Calculated properties

crystal; case; method; remark; result
O-atom loss on electron ionization of gaseous MoO2Cl2(AsH3) (products: MoOCl2(AsH3)⁺ + O + 2 e⁻); -; r2SCAN-D4//ωB97X-D3(BJ); not checked against measurements; thermochemical threshold at 0 K 13.20 eV
amorphous InGaZnO4 with a surface OH density of 6.9 nm⁻²; Ga atom (bonded to 3 C, and to O of the surface) of intact adsorbed GaEt3, adsorbate coverage of 0.86 per nm²; HSE06 ΔSCF on r2SCAN+rVV10 geometries; "not checked against measurements; one small patch, and a learned potential made the glass; the surface is metastable, as it has a lower form"; core-level Ga 2p3/2 binding-energy shift (relative to Ga bonded to 3 C in gaseous GaEt3) -1.92 eV